compound; symmetry; system; method; remark; result
monoclinic MoO3Sr; C2/m; (021) surface plane; r2SCAN+U; with the H2O split; "ΔE_ads(H2O) at a metal/metalloid cation site -1.62 eV; adsorption energy difference (H2O minus NH3) at a metal or metalloid cation site -0.33 eV"
AuWSbO6; C2/c; (010) surface, on: cation; r2SCAN+U; -; ΔE_ads(H2O) at a metal/metalloid cation site -1.36 eV
crednerite CuMnO2; -; (100) surface plane, on: cation; r2SCAN+U; -; "ΔE_ads(H2O) at a metal/metalloid cation site -0.45 eV; ΔE_ads(NH3) at a metal/metalloid cation site -0.61 eV; adsorption energy difference (H2O minus NH3) at a metal or metalloid cation site 0.16 eV"
PdV2O6; P-1; (010) surface, on: cation; r2SCAN+U; -; "ΔE_ads(H2O) at a metal/metalloid cation site -0.97 eV; ΔE_ads(NH3) at a metal/metalloid cation site -1.22 eV; adsorption energy difference (H2O minus NH3) at a metal or metalloid cation site 0.24 eV"
Cr5O12; Pbcn; (100) surface, on: cation; r2SCAN+U; -; "ΔE_ads(H2O) at a metal/metalloid cation site -1.59 eV; ΔE_ads(NH3) at a metal/metalloid cation site -2.06 eV; adsorption energy difference (H2O minus NH3) at a metal or metalloid cation site 0.47 eV"
rhombohedral O3PdSi; R-3; (10-11) surface plane, on: cation; r2SCAN; -; "ΔE_ads(H2O) at a metal/metalloid cation site -1.35 eV; ΔE_ads(NH3) at a metal/metalloid cation site -1.90 eV; adsorption energy difference (H2O minus NH3) at a metal or metalloid cation site 0.55 eV"
monoclinic Ga2Mo3O12; P2/c; (011) surface plane; r2SCAN+U; -; "ΔE_ads(H2O) at a metal/metalloid cation site -1.07 eV; ΔE_ads(NH3) at a metal/metalloid cation site -1.46 eV; adsorption energy difference (H2O minus NH3) at a metal or metalloid cation site 0.39 eV"
triclinic GaO4V; P-1; (01-1) surface plane; r2SCAN; -; "ΔE_ads(H2O) at a metal/metalloid cation site -1.43 eV; ΔE_ads(NH3) at a metal/metalloid cation site -1.70 eV; adsorption energy difference (H2O minus NH3) at a metal or metalloid cation site 0.28 eV"
triclinic Cu2O7Ti3; P-1; (110) surface plane; r2SCAN; -; "ΔE_ads(H2O) at a metal/metalloid cation site -0.95 eV; ΔE_ads(CO) at a metal/metalloid cation site -1.03 eV; adsorption energy difference (CO minus H2O) at a metal or metalloid cation site -0.08 eV"
VMoO3; R-3; (01-12) surface, on: cation; r2SCAN+U; -; "ΔE_ads(H2O) at a metal/metalloid cation site -1.38 eV; ΔE_ads(NH3) at a metal/metalloid cation site -1.56 eV; adsorption energy difference (H2O minus NH3) at a metal or metalloid cation site 0.17 eV"
HfTiO4; Pca21; (010) surface, on: cation; r2SCAN; -; "ΔE_ads(H2O) at a metal/metalloid cation site -1.34 eV; ΔE_ads(NH3) at a metal/metalloid cation site -1.46 eV; adsorption energy difference (H2O minus NH3) at a metal or metalloid cation site 0.12 eV"
triclinic B3HgLiO12Si3; P-1; (1-10) surface plane, on: cation; r2SCAN; -; "ΔE_ads(H2O) at a metal/metalloid cation site -0.50 eV; ΔE_ads(NH3) at a metal/metalloid cation site -0.87 eV; adsorption energy difference (H2O minus NH3) at a metal or metalloid cation site 0.36 eV"
monoclinic O2Ti; C2/m; (111) surface plane, on: cation; r2SCAN+U; -; "ΔE_ads(H2O) at a metal/metalloid cation site -0.94 eV; ΔE_ads(NH3) at a metal/metalloid cation site -1.25 eV; adsorption energy difference (H2O minus NH3) at a metal or metalloid cation site 0.31 eV"
α-O3SiSr; C2/c; (10-1) surface plane; r2SCAN; -; "ΔE_ads(H2O) at a metal/metalloid cation site -1.16 eV; ΔE_ads(NH3) at a metal/metalloid cation site -0.94 eV; adsorption energy difference (H2O minus NH3) at a metal or metalloid cation site -0.22 eV"
Sr2GdOsO6; C2/m; (111) surface; r2SCAN; with the H2O split; "ΔE_ads(H2O) at a metal/metalloid cation site -2.11 eV; adsorption energy difference (CO minus H2O) at a metal or metalloid cation site 0.55 eV"
hexagonal LaO19Ta7; P-6c2; (0001) surface plane; r2SCAN; with the H2O split; "ΔE_ads(H2O) at a metal/metalloid cation site -2.74 eV; adsorption energy difference (H2O minus NH3) at a metal or metalloid cation site -0.50 eV"